{"compound": "TlSe-type InGaTe2", "space_group": "I4/mcm", "method": "HISS", "theoretical band gap [eV]": 0.30}
{"compound": "SnSrC", "space_group": "P4/nmm", "method": "HSE12s", "theoretical band gap [eV]": 0.00}